First-principles data

Q: What does DFT-r2SCAN give for Pd3Zn2Al (P-3m1) (remark: metallic, and in good metals electrons carry most of the heat)?
A: The ratio of bulk to shear moduli (K/G) is 5.07, the longitudinal wave speed c_L is 4.68 km s⁻¹, the shear-wave speed c_s is 1.85 km s⁻¹, the average acoustic velocity is 2.10 km s⁻¹, the θ_D is 259 K and the minimum phonon thermal conductivity is 0.80 W m⁻¹ K⁻¹.

Task: estimate the DFT-r2SCAN result for RhPt6Ag (P4/mmm) (remark: metallic, and in good metals electrons carry most of the heat).
Answer: ratio of bulk to shear moduli (K/G) 3.02, longitudinal wave speed c_L 4.27 km s⁻¹, shear-wave speed c_s 2.05 km s⁻¹, average acoustic velocity 2.30 km s⁻¹, θ_D 276 K and minimum phonon thermal conductivity 0.75 W m⁻¹ K⁻¹

Task: estimate the DFT-r2SCAN result for TiIr3Zn2 (Cmmm) (remark: metallic, and in good metals electrons carry most of the heat).
Answer: ratio of bulk to shear moduli (K/G) 2.21, longitudinal wave speed c_L 5.07 km s⁻¹, shear-wave speed c_s 2.69 km s⁻¹, average acoustic velocity 3.01 km s⁻¹, θ_D 373 K and minimum phonon thermal conductivity 1.0 W m⁻¹ K⁻¹

Q: What does r2SCAN+rVV10 give for SrVP (P4/nmm) (remark: metallic, and in good metals electrons carry most of the heat)?
A: The ratio of bulk to shear moduli (K/G) is 1.76, the longitudinal wave speed c_L is 4.21 km s⁻¹, the shear-wave speed c_s is 2.39 km s⁻¹, the average acoustic velocity is 2.66 km s⁻¹, the θ_D is 276 K and the minimum phonon thermal conductivity is 0.61 W m⁻¹ K⁻¹.

Q: What does r2SCAN+rVV10 give for Zn2(O2)F4 (C2/m)?
A: The ratio of bulk to shear moduli (K/G) is 2.17, the longitudinal wave speed c_L is 3.72 km s⁻¹, the shear-wave speed c_s is 1.99 km s⁻¹, the average acoustic velocity is 2.22 km s⁻¹, the θ_D is 284 K and the minimum phonon thermal conductivity is 0.79 W m⁻¹ K⁻¹.

Task: estimate the DFT-r2SCAN result for Na2ZnSiO4 (Pna21).
Answer: ratio of bulk to shear moduli (K/G) 2.45, longitudinal wave speed c_L 6.09 km s⁻¹, shear-wave speed c_s 3.13 km s⁻¹, average acoustic velocity 3.51 km s⁻¹, θ_D 449 K and minimum phonon thermal conductivity 1.3 W m⁻¹ K⁻¹

Task: estimate the DFT-r2SCAN result for HfTi2NiPd3As4 (Pm) (remark: metallic, and in good metals electrons carry most of the heat).
Answer: ratio of bulk to shear moduli (K/G) 2.41, longitudinal wave speed c_L 5.01 km s⁻¹, shear-wave speed c_s 2.59 km s⁻¹, average acoustic velocity 2.90 km s⁻¹, θ_D 339 K and minimum phonon thermal conductivity 0.87 W m⁻¹ K⁻¹

Q: What does r2SCAN+rVV10 give for ordered SnTe0.75Se0.25 (Cmmm) (remark: metallic, and in good metals electrons carry most of the heat)?
A: The ratio of bulk to shear moduli (K/G) is 1.53, the longitudinal wave speed c_L is 3.77 km s⁻¹, the shear-wave speed c_s is 2.23 km s⁻¹, the average acoustic velocity is 2.47 km s⁻¹, the θ_D is 235 K and the minimum phonon thermal conductivity is 0.47 W m⁻¹ K⁻¹.